Simulation summary

addition reaction RuO4 + BH3 → RuH(O)3(BH2O) in the gas phase / PW6B95-D3(BJ)//ωB97X-D3(BJ) (remark: not checked against measurements; a species has a lower, rearranged form) / molar reaction enthalpy ΔrH at T = 298 K: -84.0 kJ/mol
gas-phase reaction Rh(Me-amd)(C2H4)2 + H2 → RhH(C2H4)2 + HMe-amd, Me-amd: N,N'-dimethylacetamidinato / ωB97M(2)//PBE0-D3(BJ) (remark: not checked against measurements) / ΔH(298 K) of reaction: 112.0 kJ/mol
gas-phase oxidative addition Rh(MeCp) + Si2H6 → Rh(MeCp)(SiH3)2 / ωB97M-V//ωB97X-D3(BJ) (remark: this method missed its lab check on transition metals' reaction enthalpies) / molar reaction enthalpy ΔrH at T = 298 K: -215.6 kJ/mol / Gibbs free energy change for the reaction at 100 °C and 1 bar: -148.4 kJ/mol / Gibbs free energy change for the reaction at 200 °C and 1 bar: -129.9 kJ/mol / Gibbs free energy change for the reaction at 300 °C and 1 bar: -111.4 kJ/mol / Gibbs free energy change for the reaction at 400 °C and 1 bar: -93.0 kJ/mol
bimolecular gas-phase exchange WCl6 + Si2H6 → WHCl5 + SiH3SiH2Cl / ωB97M-V//ωB97X-D3(BJ) (remark: not checked against measurements) / molar reaction enthalpy ΔrH at T = 298 K: -18.7 kJ/mol / Gibbs free energy change for the reaction at 100 °C and 1 bar: -36.7 kJ/mol / Gibbs free energy change for the reaction at 200 °C and 1 bar: -41.4 kJ/mol / Gibbs free energy change for the reaction at 300 °C and 1 bar: -46.0 kJ/mol / Gibbs free energy change for the reaction at 400 °C and 1 bar: -50.6 kJ/mol
the gas-phase reaction Si(OH)(OtBu)3 + HF → SiF(OH)(OtBu)2 + tBuOH / ωB97M-V//PBE0-D3(BJ) (remark: not checked against measurements) / ΔH(298 K) of reaction: -32.7 kJ/mol / Gibbs free energy change of the reaction at 298 K and 1 bar: -49 kJ/mol / Gibbs free energy change of the reaction at 500 K and 1 bar: -61 kJ/mol / Gibbs free energy change of the reaction at 700 K and 1 bar: -73 kJ/mol
the gas-phase reaction MoO2Br2 + SiH(OSiH3)3 → MoH(O)2Br + SiBr(OSiH3)3, second reactant: a molecular model of a hydride; surface modeled: silica / r²SCAN-D4//ωB97X-D3(BJ) (remark: not checked against measurements) / molar reaction enthalpy ΔrH at T = 298 K: 44.3 kJ/mol
gas-phase reaction GeMe3(NEtMe) → GeHMe3 + MeN=CHMe / ωB97M(2)//PBE0-D3(BJ) (remark: not checked against measurements) / ΔH(298 K) of reaction: 84.4 kJ/mol
the gas-phase protolysis AlH(CH3)2 + HCOOH → AlH(HCOO)(CH3) + CH4 / CCSD(T)//ωB97X-D3(BJ) / molar reaction enthalpy ΔrH at T = 298 K: -214.7 kJ/mol